{"formula": "cubic Cr₄InAuS₈", "sg": "#216", "case": "neutral chromium interstitial (Crᵢ), relative to the pure elements, supercell of 28 atoms", "xc": "DFT-PBEsol", "energy of formation [eV]": 2.1}
{"formula": "tetragonal Ta₈Nb", "sg": "#139", "xc": "r²SCAN+D3(BJ)", "density of electronic states g(E) within roughly 0.4 eV on either side of the Fermi level [states/eV per atom]": 1.275}
{"formula": "hexagonal Mg₁₄SiSb", "sg": "#187", "case": "neutral magnesium vacancy (V_{Mg}) (next to 12 Mg), 32 atoms per supercell", "xc": "DFT-r2SCAN", "average outward relaxation of the first-neighbor shell around the defect [angstrom]": -0.024, "greatest distance moved by any host atom [angstrom]": 0.135}
{"formula": "SnSi4", "sg": "Imma", "case": "neutral Si interstitial, 50-atom cell", "xc": "PBEsol0", "maximum local spin moment [μ_B]": 0.009}
{"formula": "ZrPdGe", "sg": "Pnma", "xc": "PET-OMat-S+D3(BJ) (machine-learned potential)", "volume [Å3/atom]": 17}
{"formula": "rhombohedral FeLiO₃", "sg": "#148", "case": "neutral hydrogen interstitial (Hᵢ), 40 atoms per supercell", "xc": "DFT-r2SCAN", "greatest distance moved by any host atom [angstrom]": 0.216}
{"formula": "tetragonal PbHgMgSiP₄", "sg": "#82", "xc": "PET-OMAD-S+D3(BJ) (machine-learned potential)", "elastic modulus C44 [GPa]": 35.13, "highest Gamma-point phonon wavenumber of the calculated cell [cm-1]": 466.6, "ΔE_mix vs. I4̄ MgHgSi₂P₄ and I4̄ MgHgPb₂P₄ [meV/atom]": 5.917, "Voigt-Reuss-Hill Poisson ratio ν_VRH": 0.333, "polycrystalline P-wave velocity [km s⁻¹]": 4.436, "speed of sound (shear waves, polycrystal) [km s⁻¹]": 2.220}
{"formula": "trigonal AlIn₂N₂As", "sg": "#156", "case": "neutral nitrogen vacancy (V_{N}) (next to 4 In), relative to the pure elements, supercell of 24 atoms", "xc": "OFR2", "remark": "doubtful: it includes the strain energy of another functional's geometry", "energy of formation [eV]": 1.6}
{"formula": "hexagonal Ga₃RhIr₂Mg₃", "sg": "#189", "xc": "MS1", "remark": "doubtful: it includes the strain energy of another functional's geometry", "ΔH_f [eV per atom]": -0.5}
{"formula": "tetragonal Zn₃BeTe₄", "sg": "#121", "xc": "DFT-r2SCAN", "cell parameter a [angstrom]": 6.004, "unit-cell parameter c [angstrom]": 11.97}
{"formula": "orthorhombic PdCs₂H₂", "sg": "#58", "case": "neutral hydrogen vacancy (V_{H}), 30 atoms per supercell", "xc": "DFT-PBEsol", "total spin moment m_s of the cell [μ_B]": 1}
{"formula": "Y2Cu2P3", "sg": "P-1", "case": "neutral P vacancy (4-fold site), 28-atom cell, from the pure elements", "xc": "DFT-HSE06", "remark": "doubtful: it includes the strain energy of another functional's geometry", "energy of formation [eV]": 3.1}
{"formula": "monoclinic lanthanum orthoantimonate", "sg": "#15", "xc": "DFT-r2SCAN", "volume [Å3/atom]": 14}
{"formula": "orthorhombic Ru₆NbHf₅", "sg": "#71", "case": "neutral hafnium vacancy (V_{Hf}) (site 2 of 3), 24 atoms per supercell", "xc": "r²SCAN+SOC", "density of electronic states g(E) within roughly 0.4 eV on either side of the Fermi level [states/eV per atom]": 0.266}
{"formula": "LaPt2Au2", "sg": "Immm", "xc": "DFT (LDA)", "computed band gap E_g [eV]": 0.0}
{"formula": "La2Rh3Zn", "sg": "P63/mmc", "case": "(10-10) surface, 9.6 Å film", "xc": "DFT-PBEsol", "surface energy per unit area [J/m²]": 1.4}
{"formula": "orthorhombic Si₂CGe", "sg": "#25", "case": "tin substituting for silicon (Sn_{Si}) (site 6 of 6), substitution level 1/24", "xc": "GFN1-xTB (tight binding)", "density of electronic states g(E) within roughly 0.4 eV on either side of the Fermi level [states/eV per atom]": 0.076}
{"formula": "monoclinic Ni₅Pd₄Fe₂", "sg": "#12", "xc": "DFT-r2SCAN", "mean nearest-neighbour (NN) distance of iron for a coordination number of 12 [angstrom]": 2.570}
{"formula": "monoclinic ordered Cd₀.₅Zn₀.₅GeO₃", "sg": "#15", "xc": "BEEF-vdW", "m_e* [m0]": 0.30}
{"formula": "trigonal Ag₅Ge₂O₆", "sg": "#162", "case": "neutral silver vacancy (V_{Ag}) (10-fold site), 39 atoms per supercell", "xc": "DFT-PBEsol", "density of electronic states g(E) within roughly 0.4 eV on either side of the Fermi level [states/eV per atom]": 0.126}
{"formula": "tetragonal SnAg₄Au₄", "sg": "#139", "case": "neutral silver vacancy (V_{Ag}), 27 atoms per supercell", "xc": "DFT (LDA)", "density of electronic states g(E) within roughly 0.4 eV on either side of the Fermi level [states/eV per atom]": 0.294}
{"formula": "monoclinic PbSr₂B₃P₃O₁₅", "sg": "#5", "xc": "DFT-PBEsol", "remark": "doubtful", "m_e* [m0]": 2.16}
{"formula": "Gd2S3-type scandium oxide(100) slab", "case": "t_film = 8.4 Å", "xc": "HISS", "computed minimum direct band gap [eV]": 5.240, "experimental value": "bulk Sc2O3 (cubic, Ia-3): band gap = 6.0 eV"}
{"formula": "monoclinic BaSbAsP", "sg": "#8", "xc": "DFT-PBEsol", "volume [Å3/atom]": 28}
{"formula": "monoclinic ordered Mg₀.₅Cd₀.₂₅Zn₀.₂₅S(010) slab", "sg": "#8", "case": "t_film = 6.0 Å", "xc": "DFT (LDA)", "electron affinity [eV]": 3.9}
{"formula": "cubic Pt₇Ge", "sg": "#225", "xc": "DFT (LDA)", "density of electronic states g(E) within roughly 0.4 eV on either side of the Fermi level [states/eV per atom]": 0.968}
{"formula": "BaPt2Cd4", "sg": "P42/mnm", "xc": "DFT-PBEsol", "density of electronic states g(E) within roughly 0.4 eV on either side of the Fermi level [states/eV per atom]": 0.365}
{"formula": "ScPtPd6", "sg": "P4/mmm", "case": "neutral Pt vacancy, 32-atom cell, from the pure elements", "xc": "DFT-PBEsol", "energy of formation [eV]": 1.5}
{"formula": "monoclinic Au₄PdSc(010) slab", "sg": "#12", "case": "t_film = 12.9 Å", "xc": "DFT-PBEsol", "density of electronic states g(E) within roughly 0.2 eV on either side of the Fermi level [states/eV per atom]": 0.445}
{"formula": "tetragonal Al₆AgSr", "sg": "#123", "case": "neutral aluminum vacancy (V_{Al}) (5-fold site), 32 atoms per supercell", "xc": "DFT-PBEsol", "density of electronic states g(E) within roughly 0.4 eV on either side of the Fermi level [states/eV per atom]": 0.290}
{"formula": "Sc4HfRu", "sg": "P4/mmm", "case": "W substituting for Sc (13-fold site), 1 in 16", "xc": "GAM", "density of electronic states g(E) within roughly 0.4 eV on either side of the Fermi level [states/eV per atom]": 1.120}
{"formula": "trigonal Pt₃Zr₂Se₁₀", "sg": "#164", "case": "neutral zirconium vacancy (V_{Zr}), 45 atoms per supercell", "xc": "HSE12s", "density of electronic states g(E) within roughly 0.4 eV on either side of the Fermi level [states/eV per atom]": 0.242}